DFT results

Q: What does transition-state theory on optB88-vdW//r²SCAN+rVV10 give for tricarbonyl(trimethylenemethane)ruthenium adsorbed on a full inhibitor layer of butanoic acid (bound by nPrCOOH + OH* → C4H7O2* + H2O; 3.4 per nm²) on amorphous SiO2 surface bearing 4.1 OH groups per nm² (1.45 nm² cell) (remark: not checked against measurements; one patch of a glass that a learned potential made; the slab has a lower form; with estimated vibrations)?
A: The E_a(molecular desorption, 250 °C) in the Arrhenius rate law is 0.82 eV, the log10 of the molecular desorption rate constant in s⁻¹ at 150 °C is 7.7, the log10 of the molecular desorption rate constant in s⁻¹ at 250 °C is 9.6 and the log10 of the molecular desorption rate constant in s⁻¹ at 350 °C is 10.9.